DFT results

Y2Co6Al3B in P-6m2 / mTASK (remark: doubtful) / magnetic moment per atom 0.48 μB/atom